First-principles data

We ran PBEsol+D3(BJ) on monoclinic As$_{2}$In$_{2}$ORb$_{2}$ [C2/m, #12] and found that its calculated smallest direct gap is 0.953 eV.
We ran GGA-PBEsol on orthorhombic strontium tin antimonide Sr$_{2}$SnSb$_{2}$ [Cmc2$_{1}$, #36] (on the lattice of Sr2ZnSb2) and found that its mean distance to the nearest neighbour is 3.070 Å and its mean distance from the Sn site to its 4 nearest neighbours is 3.087 Å.
We ran HSE on Cs2PdHgBr6 [I4/mmm] (-1% uniaxial strain along [100]) and found that its calculated band gap is 2.5 eV.
We ran r²SCAN on orthorhombic CS$_{2}$Sc$_{4}$Se [Cmmm, #65] and found that its lattice constant a is 7.399 Å, its lattice constant b is 10.31 Å, its lattice constant c is 3.580 Å, its density is 4.074 g/cm³ and its mean distance to the nearest neighbour is 2.453 Å.
We ran HISS+SOC on monoclinic C$_{6}$H$_{6}$FNO [P2$_{1}$, #4] and found that its calculated smallest direct gap is 5.381 eV.
We ran EV93 on K2BaMnV2O8 [P-3m1] (-1% biaxial strain in the (11-20) plane) and found that its largest spin moment on one atom is 4.408 μB.
We ran HSE on Tm2O2Se [P-3m1] and found that its volume is 17 Å³/atom.
We ran WC on monoclinic Mg$_{6}$SeTe$_{5}$ [C2/m, #12] (remark: doubtful) and found that its mean electron effective mass is 0.21 m_e.